Simulation summary

monoclinic KCN<sub>4</sub>HO<sub>5</sub> (space group Cc, monoclinic), neutral vacancy on the nitrogen sublattice (V<sub>N</sub>) (site 3 of 4), 24-site supercell | DFT-PBEsol | total magnetic moment per cell: 1 μ_B | maximum atom-resolved spin moment: 0.282 μ_B
La2Ni3IrSn4 (space group P-4m2) | DFT-r2SCAN | lattice constant a: 4.473 Å | lattice parameter c: 10.35 Å